Computed values

bilayer of GaSe-type GaInSe2 (Se-In-Ga-Se from the bottom) on SnSe2 sliding from AbC AccA to AbC BaaB stacking, stacking sequence read from the bottom up, capital letters denote anions, lattice-matched by strain | rev-vdW-DF2 (remark: not checked against measurements) | unit-cell parameter: 3.871 Å | change in the electrostatic potential jump, upper minus lower vacuum: -75.5 mV | switchable 2D polarisation (half the magnitude of the change in vertical dipole per unit area): 0.334 pC/m
parallel bilayer of GaSe-type AlS on GaS sliding from AbbA BccB to AbbA CaaC stacking, stacking sequence read from the bottom up, capital letters denote anions, lattice-matched by strain | r²SCAN+rVV10 (remark: not checked against measurements) | unit-cell parameter: 3.567 Å | equi-biaxial in-plane strain ε_∥ in GaS: -0.27 % | biaxial strain of the GaSe-type AlS layer: 0.27 % | change in the electrostatic potential jump, upper minus lower vacuum: -2.3 mV | switchable 2D polarisation (half the magnitude of the change in vertical dipole per unit area): 0.010 pC/m | interlayer binding energy (in AbbA CaaC stacking): 14.90 meV/Å²
bilayer of MoSiGeN4 (N-Si-N-Mo-N-Ge-N from the bottom) sliding from AbBcBbA BcCaCcB to AbBcBbA CaAbAaC stacking, stacking sequence read from the bottom up, capital letters denote anions | optB86b-vdW (remark: not checked against measurements) | in-plane lattice constant held at the single-layer value: 2.953 Å | change in the electrostatic potential jump, upper minus lower vacuum: -247.9 mV | switchable 2D polarisation (half the magnitude of the change in vertical dipole per unit area): 1.097 pC/m | peak interlayer shear stress (out of AbBcBbA CaAbAaC stacking): 595 MPa
a 6-layer stack of WSe2 in AbA CaC BcB CaC AbA BcB stacking, sites lettered from the bottom, anions in capitals | r²SCAN+rVV10 | in-plane lattice constant held at the single-layer value: 3.303 Å | electrostatic potential jump from the vacuum below to the vacuum above: -49.3 mV | vertical 2D polarization (up is positive): -0.437 pC/m
bilayer of ZrSSe (S-Zr-Se from the bottom) on ZrSSe (Se-Zr-S from the bottom) sliding from AcB CbA to AcB AcB stacking, stacking sequence read from the bottom up, capital letters denote anions | LDA (remark: not checked against measurements) | in-plane lattice constant held at the single-layer value: 3.657 Å | sliding barrier (out of AcB AcB stacking): 38.23 meV per unit cell | sliding barrier per area (out of AcB AcB stacking): 3.300 meV/Å² | sliding barrier (out of AcB CbA stacking): 0.43 meV per unit cell | peak interlayer shear stress (out of AcB AcB stacking): 525 MPa
bilayer of SnSSe (S-Sn-Se from the bottom) sliding from AbC AbC to AbC BcA stacking, stacking sequence read from the bottom up, capital letters denote anions | optB86b-vdW (remark: not checked against measurements) | in-plane lattice constant held at the single-layer value: 3.751 Å | change in the electrostatic potential jump, upper minus lower vacuum: 88.2 mV | switchable 2D polarisation (half the magnitude of the change in vertical dipole per unit area): 0.391 pC/m
a bilayer of α-In2Se3-type In2S3 (fourfold side down) on α-In2Se3-type In2S3 (fourfold side up) sliding from AcBbA BcCaB to AcBbA CaAbC stacking, at +2% biaxial strain, sites lettered from the bottom, anions in capitals | LDA (remark: not checked against measurements; a layer's own planes slip at some shifts, so it may keep its form only by symmetry) | a (constrained to the lattice constant of an identically strained monolayer): 3.901 Å | change in the electrostatic potential jump, upper minus lower vacuum: -64.8 mV | switchable 2D polarisation (half the magnitude of the change in vertical dipole per unit area): 0.287 pC/m | critical shear stress for interlayer sliding: 428 MPa
bilayer of MoSiGeN4 (N-Si-N-Mo-N-Ge-N from the bottom) on WSi2N4 sliding from AbBcBbA BaAcAaB to AbBcBbA CbBaBbC stacking, stacking sequence read from the bottom up, capital letters denote anions, lattice-matched by strain | LDA (remark: not checked against measurements) | unit-cell parameter: 2.905 Å | change in the electrostatic potential jump, upper minus lower vacuum: 0.4 mV | switchable 2D polarisation (half the magnitude of the change in vertical dipole per unit area): 0.002 pC/m | sliding barrier (out of AbBcBbA BaAcAaB stacking): 44.89 meV per unit cell | sliding barrier per area (out of AbBcBbA BaAcAaB stacking): 6.142 meV/Å² | sliding barrier (out of AbBcBbA CbBaBbC stacking): 0.19 meV per unit cell
PtSSe/PtS2 heterobilayer (PtSSe on top, ordered S-Pt-Se from the bottom) under interlayer sliding from AbC AcB to AbC BaC stacking, stacking sequence read from the bottom up, capital letters denote anions, lattice-matched by strain | LDA (remark: not checked against measurements) | unit-cell parameter: 3.555 Å | change in the electrostatic potential jump, upper minus lower vacuum: -272.7 mV | switchable 2D polarisation (half the magnitude of the change in vertical dipole per unit area): 1.207 pC/m | ΔE_slide out of the AbC AcB stacking configuration: 33.68 meV per unit cell | ΔE_b/A for sliding out of AbC AcB stacking: 3.077 meV/Å² | ΔE_slide out of the AbC BaC stacking configuration: 30.39 meV per unit cell
5-layer stack of InSe in AbbA BccB CaaC BccB AbbA stacking, stacking sequence read from the bottom up, capital letters denote anions | r²SCAN+rVV10 | in-plane lattice constant held at the single-layer value: 4.005 Å
bilayer of PtSSe (Se-Pt-S from the bottom) on PtSSe (S-Pt-Se from the bottom) sliding from AbC AbC to AbC BcA stacking, stacking sequence read from the bottom up, capital letters denote anions | r²SCAN+rVV10 (remark: not checked against measurements) | in-plane lattice constant held at the single-layer value: 3.607 Å | size of the electrostatic potential jump across an isolated PtSSe layer strained to this lattice: 0.737 V | interlayer binding energy (AbC AbC stacking): 18.20 meV/Å² | barrier to interlayer sliding from the AbC AbC stacking order: 16.67 meV per unit cell | area-normalised sliding barrier from the AbC AbC stacking: 1.480 meV/Å² | E_b for sliding from AbC BcA stacking: 16.21 meV per unit cell
SnSSe on SnS2 with the S plane at the interface (S-Sn-Se upward), sliding from AbC AbC to AbC BcA stacking, stacking sequence read from the bottom up, capital letters denote anions, lattice-matched by strain | rev-vdW-DF2 (remark: not checked against measurements) | unit-cell parameter: 3.715 Å | change in the electrostatic potential jump, upper minus lower vacuum: -0.7 mV | switchable 2D polarisation (half the magnitude of the change in vertical dipole per unit area): 0.003 pC/m
2L-CdCl2 (antiparallel, AbC AcB → AbC BaC sliding), stacking sequence read from the bottom up, capital letters denote anions | LDA (remark: not checked against measurements) | in-plane lattice constant held at the single-layer value: 3.747 Å | change in the electrostatic potential jump, upper minus lower vacuum: 16.9 mV | switchable 2D polarisation (half the magnitude of the change in vertical dipole per unit area): 0.075 pC/m | sliding energy barrier: 12.14 meV per unit cell | activation energy per unit area for layer sliding: 0.999 meV/Å² | critical shear stress for interlayer sliding: 239 MPa
AbBcA BaCcB → AbBcA CbAaC slide of an α-In2Se3-type Ga2Te3 bilayer, upper layer fourfold side up, lower fourfold side down, stacking sequence read from the bottom up, capital letters denote anions | LDA (remark: not checked against measurements; a layer's own planes slip at some shifts, so it may keep its form only by symmetry) | in-plane lattice constant held at the single-layer value: 4.038 Å
single CuInP2S6-type layer of AgLaP2Se6, relaxed from a polar start, dipole pointing down | LDA (remark: not checked against measurements) | unit-cell parameter: 6.550 Å | thickness between the outermost atomic planes: 3.45 Å | vertical 2D polarization (up is positive): -2.47 pC/m | step in the planar-averaged electrostatic potential, upper vacuum minus lower: -0.279 V
PtSSe/ZrS2 heterobilayer (PtSSe on top, ordered S-Pt-Se from the bottom) under interlayer sliding from AbC AcB to AbC BaC stacking, stacking sequence read from the bottom up, capital letters denote anions, lattice-matched by strain | optB86b-vdW (remark: not checked against measurements) | unit-cell parameter: 3.639 Å | change in the electrostatic potential jump, upper minus lower vacuum: -139.4 mV | switchable 2D polarisation (half the magnitude of the change in vertical dipole per unit area): 0.617 pC/m
ZrSSe on SnSe2 with the Se plane at the interface (Se-Zr-S upward), sliding from AbC AbC to AbC BcA stacking, stacking sequence read from the bottom up, capital letters denote anions, lattice-matched by strain | optB86b-vdW (remark: not checked against measurements) | unit-cell parameter: 3.766 Å | change in the electrostatic potential jump, upper minus lower vacuum: 56.1 mV | switchable 2D polarisation (half the magnitude of the change in vertical dipole per unit area): 0.248 pC/m
antiparallel bilayer of CdI2-type ZnBr2 on PtSe2 sliding from AbC AcB to AbC BaC stacking, stacking sequence read from the bottom up, capital letters denote anions, lattice-matched by strain | optB86b-vdW (remark: not checked against measurements) | unit-cell parameter: 3.719 Å | change in the electrostatic potential jump, upper minus lower vacuum: -94.6 mV | switchable 2D polarisation (half the magnitude of the change in vertical dipole per unit area): 0.419 pC/m
single CuInP2S6-type layer of CuInP2Se6, P_up state at a biaxial strain of -2%, relaxed from a polar geometry | r²SCAN (remark: not checked against measurements) | unit-cell parameter: 6.318 Å | thickness between the outermost atomic planes: 3.54 Å | vertical 2D polarization (up is positive): 3.43 pC/m | step in the planar-averaged electrostatic potential, upper vacuum minus lower: 0.388 V | average in-plane 2D stress with tension taken as positive: -1.92 N/m
bilayer of GaSe-type GaInS2 (S-Ga-In-S from the bottom) on ZrS2 sliding from AbC AbbA to AbC BccB stacking, stacking sequence read from the bottom up, capital letters denote anions, lattice-matched by strain | r²SCAN+rVV10 (remark: not checked against measurements) | unit-cell parameter: 3.693 Å | equi-biaxial in-plane strain ε_∥ in ZrS2: 0.45 % | biaxial strain of the GaSe-type GaInS2 (S-Ga-In-S from the bottom) layer: -0.44 % | magnitude of the electrostatic potential step across a lone GaSe-type GaInS2 layer on this lattice: 0.424 V | change in the electrostatic potential jump, upper minus lower vacuum: -2.7 mV | switchable 2D polarisation (half the magnitude of the change in vertical dipole per unit area): 0.012 pC/m
bilayer of GaSe-type GaInS2 (S-Ga-In-S from the bottom) on SnSe2 sliding from AbC AccA to AbC BaaB stacking, stacking sequence read from the bottom up, capital letters denote anions, lattice-matched by strain | rev-vdW-DF2 (remark: not checked against measurements) | unit-cell parameter: 3.783 Å | change in the electrostatic potential jump, upper minus lower vacuum: -58.9 mV | switchable 2D polarisation (half the magnitude of the change in vertical dipole per unit area): 0.261 pC/m